Crystal  Symmetry  Case  Theory  Remark  Result
CaCu₂In  #51  -  r2SCAN  -  lattice constant a 5.151 Å; lattice constant b 4.101 Å; lattice constant c 7.226 Å
CaIn2TiO6  R3  Tl substituting for In (site 2 of 2), 1 in 14  r2SCAN  -  lattice constant a 5.454 Å; lattice constant c 14.56 Å; mean distance from the doped site to its 6 nearest neighbours 2.281 Å; change in volume per atom 0.465 %
Ag2SnSe3  Cm  -  r2SCAN  -  lattice constant a 7.449 Å; lattice constant b 12.79 Å; lattice constant c 7.035 Å
famatinite InGa₃As₄  -  gallium-site aluminum (Al_{Ga}) (site 2 of 2), sublattice concentration 1/12  r2SCAN  -  lattice constant a 5.784 Å; lattice constant c 11.52 Å; mean distance from the doped site to its 4 nearest neighbours 2.451 Å; change in volume per atom 0.027 %
RhGe₄  #152  germanium-site lead (Pb_{Ge}) (site 1 of 3), sublattice concentration 1/24  r2SCAN  -  lattice constant a 6.251 Å; lattice constant c 7.892 Å; mean distance from the doped site to its 9 nearest neighbours 2.914 Å; change in volume per atom 1.928 %
SrFe₂In₃  #63  indium-site gallium (Ga_{In}) (8-fold site), sublattice concentration 1/12  r2SCAN  not the ground state  lattice constant a 10.97 Å; lattice constant b 9.021 Å; lattice constant c 5.442 Å; mean distance from the doped site to its 8 nearest neighbours 2.745 Å; change in volume per atom -1.595 %
Ba2LaCu3O7  P4mm  Br substituting for O (site 3 of 4), 1 in 28  r2SCAN  -  lattice constant a 4.001 Å; lattice constant c 11.60 Å; mean distance from the doped site to its 2 nearest neighbours 2.240 Å; change in volume per atom 3.903 %
Ba₃AlSb₂O₉  #164  oxygen-site carbon (C_{O}) (next to 2 Sb), sublattice concentration 1/18  r2SCAN  -  lattice constant a 5.724 Å; lattice constant c 7.036 Å; mean distance from the doped site to its 2 nearest neighbours 2.013 Å; change in volume per atom -1.170 %